Computed values

initially bare Cu(111), then modified (added I: 6.1 per nm²), recoil ejection of I from the surface, kick along the outward normal to the I atom, which has 3 I-Cu bonds to the surface and is outermost, 0.66 nm² cell at 0 K | DFT (r2SCAN) | mean length of its I-Cu bonds to the surface before the kick: 2.66 angstrom | Bader effective charge of the struck iodine atom before momentum transfer: -0.28 e | mean Bader charge on the bonded Cu neighbors before the kick: 0.08 e